Simulation summary

SrHf2Pt2 (I4/mmm)
functional: DFT (PBEsol)
lowest Γ-point phonon frequency excluding acoustic modes (imaginary reported as negative): 100.9 1/cm
phonon contribution to the basal-plane electrical resistivity at room temperature: 17.78 μΩ-cm
phonon-limited resistivity along the c axis at room temperature: 31.30 μΩ-cm
electron-phonon coupling parameter: 0.219
electronic mean free path ℓ at room temperature: 10.44 nm

Cd2 Hg1 Mg2 Se1 Te4 (Cm), -2% biaxial strain in the (010) plane
functional: HSE06 hybrid DFT
lowest Γ-point phonon frequency excluding acoustic modes (imaginary reported as negative): 22.06 1/cm

NbO (niobium monoxide) (Pm-3m), -0.5% uniaxial strain along [111]
functional: r2SCAN meta-GGA
lowest Γ-point phonon frequency excluding acoustic modes (imaginary reported as negative): 130.7 1/cm

NaPN2 (I-42d), on the lattice of CuPN2
functional: GAM
lowest Γ-point phonon frequency excluding acoustic modes (imaginary reported as negative): 205.8 1/cm
ε∞ (isotropic average): 3.835
isotropically averaged refractive index n(λ → ∞): 1.958
optical birefringence (extraordinary minus ordinary): 0.085

Cd2 Rb2 S1 Se2 (C2/m)
functional: PET-OMAD-S (machine-learned potential)
lowest Γ-point phonon frequency excluding acoustic modes (imaginary reported as negative): 25.24 1/cm

In1 Na1 Te2 (I-42d)
functional: DFT (PBEsol)
lowest Γ-point phonon frequency excluding acoustic modes (imaginary reported as negative): 27.17 1/cm

Ag2 S4 Ti1 Zn1 (I-4)
functional: DFT (PBEsol)
lowest Γ-point phonon frequency excluding acoustic modes (imaginary reported as negative): 34.84 1/cm
ε∞ (isotropic average): 9.123
isotropically averaged refractive index n(λ → ∞): 3.020

Br2 Cd1 Cl2 Rb2 (I4/mmm)
functional: WC
lowest Γ-point phonon frequency excluding acoustic modes (imaginary reported as negative): 32.93 1/cm